ScHfF7 (space group P4_2mc) | r2SCAN | mass per unit volume 4.66 g/cm^3 | energy above the lowest-energy combination of other phases 52 meV per atom | cohesive energy 5.94 eV atom⁻¹
Sr3GaN3 (space group P63/m) | r2SCAN | mass per unit volume 4.64 g/cm^3 | energy above the lowest-energy combination of other phases -30 meV per atom | cohesive energy 4.03 eV atom⁻¹ [observed: density 4.616 g/cm³ (hexagonal, 235 K, calculated from X-ray cell)]